Computed values

At the DFT-PBEsol level, C diffusion in the Σ9 symmetric tilt grain boundary of fcc Au with (221) boundary plane and [1-10] tilt axis (remark: the same calculation in r2SCAN missed its lab check) shows a segregation energy from its most stable site in bulk Au (negative if bound) of -0.73 eV.